First-principles data

clean Ru(0001) vs. β-Si3N4(0001) (6.0 OH/nm², 6.0 NH/nm²), initial uptake of (1-ethyl-1,4-cyclohexadiene)(ethylbenzene)ruthenium with no inhibitor, gas-phase precursor at a pressure of 10 Pa by transition-state theory on rev-vdW-DF2//r²SCAN+rVV10 (no better than guessing on published processes) (remark: this method missed its lab check on sticking probabilities; first steps on ideal surfaces, not a film's selectivity; the limits are for a further step that takes 1 s or no time; the slab has a lower form; this approach missed its lab check on selectivity; uptake on Ru(0001) may be too high; uptake on hydroxylated Si3N4 may be too low) → lower limit of log10 of the uptake rate on Ru(0001) over that on hydroxylated Si3N4 at 150 °C 10.8, lower limit of log10 of the uptake rate on Ru(0001) over that on hydroxylated Si3N4 at 250 °C 9.9, lower limit of log10 of the uptake rate on Ru(0001) over that on hydroxylated Si3N4 at 350 °C 9.3, upper limit of log10 of the uptake rate on Ru(0001) over that on hydroxylated Si3N4 at 150 °C 19.5, upper limit of log10 of the uptake rate on Ru(0001) over that on hydroxylated Si3N4 at 250 °C 19.6, upper limit of log10 of the uptake rate on Ru(0001) over that on hydroxylated Si3N4 at 350 °C 19.7
zinc-blende aluminum arsenide, Cu substitutional on Al (Cu_Al), 1×10²⁰ cm⁻³ of defects in the -2 charge state, neglecting phonon-carrier scattering by HSE06 (partly with r²SCAN force constants) + T-matrix and Boltzmann transport (remark: the same calculation in r2SCAN missed its lab check on dopants that give free carriers; the defect's scattering is probably a little low) → relative reduction in κ_ph (300 K) 59 %, extra thermal resistivity at T = 300 K 14 m K/kW
atomic H adsorbed on Si(111), with one CH3 on each top Si atom, coverage of 0.87 nm⁻² by r²SCAN+rVV10 (remark: the gap nearly closes, so it's sensitive to the cell and method; at best metastable, as a reacted form is lower in r2SCAN+rVV10; a bond of the surface opens) → shortest bond from adsorbate H to surface Si 1.58 Å
hybrid organosilica glass (SiCOH) with CH2 substituted for one in four bridging oxygens (simulation cell Si32C16O48H32), reaction Si-C + H2 → Si-H + H-C of one molecule with one Si-C bond, at one 1.88 Å bond picked for a low transition state, with the attacked Si bonded to 1 O and 3 C, and the leaving C to 2 H and 2 Si at angles of 107°, 108° and 117° to the bond, before the molecule comes by r²SCAN+rVV10 (remark: the glass is a bond-switching model) → net Bader charge of the silicon atom under attack 2.91 e, net Bader charge on the departing C -1.46 e
bare W(110), reaction [S]* + Ta(NtBu)(NMe2)3 → NMe2* + [S]Ta(NtBu)(NMe2)2 (Ta(NtBu)(NMe2)3 = (tert-butylimido)tris(dimethylamido)tantalum) at a full inhibitor layer of butanethiol (bound by BuSH → C4H9* + S* + ½ H2; 2.7 per nm²), less one molecule per cell,, 1.48 nm² cell by r²SCAN+rVV10 → transition-state Ta–S distance (reacting atoms) 3.78 Å, transition-state Ta–N distance (reacting atoms) 2.12 Å, transition-state N–W distance (reacting atoms) 2.92 Å
aqueous scission of the silicon–nitrogen bond in Si(NH2)3-NHCH3 (a molecular model for SiCN) by HF in the presence of H3O⁺, 3 additional explicit water molecules, 1 M preassociated etchant, associative pathway by ωB97M-V/C-PCM//B3LYP-D4 (remark: this method missed its lab check; probably overstates the barrier, as another protonated group would leave first; ωB97M-V's Si-N barriers are far below those from measured etch rates) → maximum Gibbs energy rise from the reactants or any minimum to a later transition state at 25 °C 38.1 kJ mol⁻¹, per-bond log10 TST rate (rate in s⁻¹) for 1 M preassociated etchant at T = 25 °C 6.1
the first intermediate in the aqueous cleavage of the Si-O bond of SiH(OSiH3)2-OSiH3 (a cluster model of hydrogen silsesquioxane) by water, 3 further explicit waters, in pure water, associative path; at this point: adduct by B3LYP-D4/C-PCM → length of the Si–O bond to the leaving group 1.680 Å
Mo(100) + 7.6 N/nm² (adsorbed on the bare surface), reaction NH3(g) → N(surface) + 3/2 H2(g), in-plane supercell area: 0.79 nm2 by RPBE//r²SCAN+rVV10 (remark: r2SCAN+rVV10 missed its lab check; r2SCAN+rVV10's magnetism here may be an artefact) → average reaction energy from zero to this coverage -0.82 eV
Mn adatom on a free-standing graphene sheet with a C monovacancy edged by 3 N dopants, one on each rim site, at its landing site by r²SCAN+rVV10 → q_Bader(Mn) 0.88 e, local magnetic moment on the Mn atom from Hirshfeld partitioning 5.21 Bohr magnetons, net magnetic moment (spin) 5.74 Bohr magnetons, d_min(Mn–N) 2.06 Å
hcp ruthenium [P6_3/mmc], Al–vacancy complex (Al_Ru–V_Ru), most stable configuration on the diffusion path by DFT (PBEsol) (remark: a rival form or path lies close; this method missed its lab check) → V_rel -3.2 Å3
aqueous scission of the silicon–oxygen bond in Si(OSiH3)2(OH)-OSiH3 (a molecular model for SiO2) by HF in the presence of H3O⁺, 3 additional explicit water molecules, 1 M preassociated etchant, associative pathway by r²SCAN-D4/SMD//B3LYP-D4 (remark: this method missed its lab check; the change with temperature is unreliable) → per-bond log10 TST rate (rate in s⁻¹) for 1 M preassociated etchant at T = 80 °C 1.2
amorphous indium gallium zinc oxide with an atomic ratio of In:Ga:Zn = 1:3:6, Zn atom (bonded to 4 O at 1.91 to 2.04 Å), pristine structure from quench run 1 by HSE06 on r²SCAN geometries (remark: such values missed their lab check; a learned potential made the glass) → ⁶⁷Zn NMR quadrupolar coupling parameter C_Q 19.5 MHz
reaction PCl3(g) + e⁻ → PCl2⁺(g) + Cl(g) + 2e⁻ by r²SCAN-D4//ωB97X-D3(BJ) (remark: not checked against measurements) → thermochemical threshold E_th(0 K) 11.92 eV
[SiO2(OH)2]²⁻ dianion in the aqueous phase, tetrahedral coordination, spin singlet by ωB97M-V/SMD//B3LYP-D4 with 12 explicit outer waters → ⟨Σq_IAO⟩ of the outer waters -0.67 e
dissociative electron attachment to gas-phase IrO2Br2 yielding IrO2Br⁻ + Br by B2GP-PLYP-D3(BJ)//ωB97X-D3(BJ) (remark: not checked against measurements; spin-contaminated) → thermochemical threshold E_th(0 K) -1.79 eV
near-interface V_O, a-Al2O3 on bixbyite In2O3(001), 1.9 Å from interface 1 on the amorphous Al2O3 side by DFT (r2SCAN) (remark: one site in one model; one charge is only metastable; includes a wider rearrangement of the stack; a lower structure may be missing; the same calculation in HSE06 missed its lab check) → +2/0 thermodynamic transition level with respect to the VBM of bixbyite In2O3 3.59 eV
Nb [Im-3m] by DFT (r2SCAN) → bulk modulus K 175 GPa [measured: bulk modulus = 170 GPa (polycrystal, 293 K)]
dissociation of adsorbed AlH(CH3)2Cl into AlH(CH3)2* and Cl* on Al-terminated θ-CuAl2(001) by harmonic transition-state theory on optB88-vdW//rev-vdW-DF2 (remark: the same calculation in rev-vdW-DF2 missed its lab check on barriers) → log10(k_rev/s⁻¹) at 300 °C, per site at unit coverages 10.7
amorphous In-Ga-Zn oxide (In:Ga:Zn = 5:1:6), O atom (bonded to 3 In and 1 Zn at 2.14 to 2.25 Å), defect-free, quenched sample 2 by HSE06 on r²SCAN geometries (remark: such values missed their lab check; a learned potential made the glass; the sign means little, as η is near 1) → ¹⁷O QCC (C_Q) -1.86 MHz
the gas-phase reaction [PbBr2]2 → 2 PbBr2 by PBE0-D3(BJ) (remark: not checked against measurements) → enthalpy change of dissociation at 298 K 121.7 kJ mol⁻¹, entropy of reaction at 298 K and 1 bar 177 J/(mol K)
cyclo[CH(SiI)CHCHCHCH]* → Cp(ads) + SiI* on the Si-terminated (110) surface of Mo3Si by harmonic transition-state theory on optB88-vdW//rev-vdW-DF2 (remark: the same calculation in rev-vdW-DF2 missed its lab check on barriers; the barrier may be far too high, as the path may not begin at the reactant's lowest pose; no saddle was found on the path) → log10 of the rate constant of the forward reaction in s⁻¹ at 200 °C 5.8, log10 of the rate constant of the forward reaction in s⁻¹ at 300 °C 7.2, log10 of the rate constant of the forward reaction in s⁻¹ at 400 °C 8.2, log10(k_rev/s⁻¹) at 300 °C, per site at unit coverages 6.1
am-InGaZnO4, O atom (bonded to 1 In, 1 Ga and 2 Zn; to 1 In, 1 Ga and 1 Zn without the defect; 3.06 Å from the defect) at interstitial H (charge -1; as a hydroxyl; nearest metals Zn at 2.4 Å, Ga at 2.5 Å, Ga at 2.7 Å, Zn at 2.9 Å and Zn at 2.9 Å) by HSE06 on r²SCAN geometries (remark: such values missed their lab check; a learned potential made the glass; it may ionize in a larger cell; metals trap two of the electrons, and in HSE06 such forms are almost never as stable as charge +1) → ¹⁷O QCC (C_Q) -3.53 MHz
(0001) surface of β-Si3N4 covered by 6.0 NH2 and 6.0 NH per nm², reaction N-BCl2* + NH3 + NH3 → N-BCl(NH2)* + NH3·HCl (co-reactant's ligand exchange; following N-H* + BCl3 → N-BCl2* + HCl; the grafted B is bonded to one NH of the surface), 1.50 nm² simulation cell by r²SCAN+rVV10 (remark: not checked against measurements) → co-adsorption energy of both molecules before reaction, negative if bound -1.39 eV, reaction energy excluding product desorption (separated reactants to adsorbed products) -1.55 eV
clean (0001) surface of Co, reaction Ru(dmbd)(CO)3 → Ru(dmbd)(CO)2* + CO* (dissociative adsorption; dmbd = 2,3-dimethylbutadiene), 0.84 nm² simulation cell by RPBE//r²SCAN+rVV10 (remark: r2SCAN+rVV10 missed its lab check on barriers) → activation barrier relative to the adsorbed state -0.03 eV, transition-state energy relative to the separated reactants 0.05 eV, activation energy for the back reaction 0.51 eV, overall energy barrier (largest rise from any state to a later one) 0.08 eV